DFT results

Formula & System & Method & Remark & Maximum N-Ge-N angle [degrees] \\
\hline
gaseous GeF(NH2)3⁻ & doublet, anion of: triaminofluorogermane & ωB97X-D3(BJ) & the ion is at best metastable & 114 \\
gaseous GeF(NH2)3⁺ & doublet, cation of: triaminofluorogermane & ωB97X-D3(BJ) & - & 114 \\